DFT results

Mn3Sn2 in Pnma, (1 0 1) slab by r²SCAN → surface energy 1.00 J/m²
Ti8C5 in R-3m, (0001) slab by r²SCAN → surface energy 2.59 J/m²
TaNb8 in I4/mmm, (3 1 0) slab by r²SCAN → surface energy 2.45 J/m²
Pr2HoSi2 in P4/mbm, (2 1 0) slab by r²SCAN → surface energy 1.24 J/m²
Ru2IrO6 in P321, (01-11) slab by r²SCAN → surface energy 1.55 J/m²
MgNi27Si26 in Pm-3m, (1 1 0) slab, spin polarization neglected by r²SCAN → surface energy 0.58 J/m²
CNSOF5 in P-1, (-1 2 1) slab by r2SCAN+rVV10 → surface energy 0.12 J/m²
DyRhO3 in Pnma, (111) surface by r²SCAN (remark: may be polar) → surface energy 2.01 J/m²
YZn8In7Al8O32 in C2/m, (0 2 1) slab by r²SCAN → surface energy 1.15 J/m²
CuNiSe2 in P-1, (-1 1 1) slab by r²SCAN → surface energy 0.50 J/m²
antiperovskite Co3CuN, (2 1 1) slab by r²SCAN → surface energy 2.11 J/m²
TiW2Re in Immm, (0 0 1) slab by r²SCAN → surface energy 3.25 J/m²